{"compound": "one Cs atom on suspended single-layer 1H-MoS2 containing one Mo vacancy", "method": "r²SCAN+rVV10", "remark": "not checked against measurements", "penetration barrier through the sheet from the landing site [eV]": 5.74}
{"compound": "the gas-phase dissociative electron attachment e⁻ + CuCp(CO) → Cu(CO)⁻ (as loosely held pieces) + Cp", "method": "B2GP-PLYP-D3(BJ)//ωB97X-D3(BJ)", "remark": "not checked against measurements; a ground state's spin is unsure", "reaction threshold energy from thermochemistry at 0 K [eV]": 3.43}